Simulation summary

[B3LYP-D4/C-PCM with no outer waters] aqueous [Al(H2O)6]³⁺, octahedral, singlet: bond length from Al to water = 1.902 Å